Simulation summary

rev-vdW-DF2 run on SnReS2Se2 (P3m1), +0.5% equibiaxial strain in (0001) finished: average DOS within approximately ±0.2 eV of the Fermi level = 0.506 states/eV per atom, ΔE vs. the undeformed cell = 0.492 meV atom⁻¹, mean in-plane normal stress in the tension-positive convention = 0.839 GPa
DFT (PBEsol) run on MgGeO3 (R32), -2.4% equibiaxial strain in (0001) (remark: doubtful) finished: hole effective mass (harmonic mean over directions) = 2.721 m_e, ΔE vs. the undeformed cell = 14.98 meV atom⁻¹
DFT (PBEsol) run on ordered Sn3Sb0.5As1.5 (R-3m) finished: formation energy from the elements = 0.17 eV atom⁻¹
DFT (PBE) run on ordered WS1.75Se0.25 (Cm) (remark: doubtful: it includes the strain energy of another functional's geometry) finished: formation energy from the elements = -0.82 eV atom⁻¹